Crystal & Symmetry & System & Theory & Remark & Result \\
\hline
Ca6PtAg & Amm2 & - & DFT (r2SCAN) & - & electric field gradient V_zz at Pt 7.70 ×10²¹ V/m²; η_Q(Pt) 0.05 \\
YMn₂Se₄ & Cmcm, #63 & - & r2SCAN + SOC & - & anisotropy constant K 0.11 MJ/m³; E_MCA 0.055 meV per magnetic atom; μ₀H_K 0.42 T; magnetic hardness parameter 0.56; theoretical (BH)_max 92 kJ/m³ \\
CrNi5Pt2 & Pbam & - & DFT (r2SCAN) & - & DOS at E_F with SOC 1.11 per eV per atom \\
Sn4GeTe4Se & R3m & - & r2SCAN + SOC & The undoped crystal's own electrons and holes change the coefficient by 10 μV/K or more up to 10¹⁸ per cm³ at 300 K, up to 10¹⁹ at 600 K and up to 10²⁰ at 900 K, and the second set's often at heavier doping and lower temperature too. Those values, of which some even have their sign reversed, hang on the gap, and on giving electrons and holes the same relaxation time. r2SCAN usually makes a gap too narrow. HSE06 gives these bands a gap of 0.17 eV & thermoelectric power of the undoped crystal at 900 K -21 uV/K \\
CsUOsO₆ & Imma, #74 & - & r2SCAN shifted to the HSE06 gap & - & absorption coefficient at 589 nm from direct transitions 12 per μm \\
Ca₃GaAs₃ & Pnma, #62 & - & r2SCAN + SOC & The undoped crystal's own electrons and holes change the coefficient by 10 μV/K or more up to 10¹⁹ per cm³ at 900 K, and the second set's often at heavier doping and lower temperature too. Those values hang on the gap, and on giving electrons and holes the same relaxation time. r2SCAN usually makes a gap too narrow. HSE06 gives these bands a gap of 0.95 eV & n_i at 300 K 2e+13 cm^-3 \\
Sr₂HfS₄ & Pbam, #55 & - & r2SCAN+rVV10 and r2SCAN & - & electron polaron effective mass 1.4 m₀ \\
Sc₆RhSn₂ & P-62m, #189 & - & DFT (r2SCAN) & - & T_C 246 K \\
MnSn₂Br₆ & C2/m, #12 & - & r2SCAN + SOC & - & anisotropy constant K 0.012 MJ/m³; E_MCA 0.020 meV per magnetic atom \\
Ba₃Ir(CN)₃ & P6₃/m, #176 & evaluated at temperature T = 300 K & DFT (r2SCAN) & - & median mean free path (MFP) of heat-conducting phonons 22 nm; median phonon scattering time for heat-carrying modes 14 ps \\
Rb₆Au₂OCl₂ & C2/m, #12 & - & r2SCAN+rVV10 & - & electric field gradient V_zz at Au -3.19 ×10²¹ V/m²; η_Q(Au) 0.56; Au quadrupolar coupling magnitude 42.2 MHz; frequency of the uppermost Au NQR line 22.2 MHz \\
Ta5Ir4Au & P4/mmm & 197Au Mössbauer spectrum & DFT (r2SCAN) & - & quadrupolar splitting for Au -2.42 mm/s; electric field gradient V_zz at Au -22.8 ×10²¹ V/m²; η_Q(Au) 0.00 \\
LaMg₂NbN₄ & Pmn2₁, #31 & tungsten substituting for niobium, growth conditions most conducive to defect formation & r2SCAN with HSE06 band edges & further charges may be stable & formation energy in the +1 charge state with the Fermi level at the valence band maximum -2.20 eV; formation energy in the -1 charge state with the Fermi level at the valence band maximum 4.94 eV \\
Sb₂TeSe₂ & R3m, #160 & negative charge carriers (e⁻) & r2SCAN + SOC & The undoped crystal's own electrons and holes change the coefficient by 10 μV/K or more up to 10¹⁹ per cm³ at 600 K and up to 10¹⁹ at 900 K, and the second set's often at heavier doping and lower temperature too. Those values, of which some even have their sign reversed, hang on the gap, and on giving electrons and holes the same relaxation time. r2SCAN usually makes a gap too narrow. HSE06 gives these bands a gap of 0.32 eV & maximum S²σ/τ at 300 K 12 ×10¹⁰ W/(m K² s) \\
Sr₂IrAu₃Ga₄ & P-4m2, #115 & 193Ir Mössbauer spectrum & DFT (r2SCAN) & - & quadrupolar splitting for Ir -0.67 mm/s; electric field gradient V_zz at Ir -4.36 ×10²¹ V/m²; η_Q(Ir) 0.00 \\
TaON (tantalum oxynitride) & C2/m, #12 & oxygen self-interstitial, growth conditions most conducive to defect formation & r2SCAN with HSE06 band edges & - & formation energy in the +2 charge state with the Fermi level at the valence band maximum -0.94 eV; formation energy in the +1 charge state with the Fermi level at the valence band maximum 0.79 eV; formation energy in the 0 charge state with the Fermi level at the valence band maximum 2.19 eV \\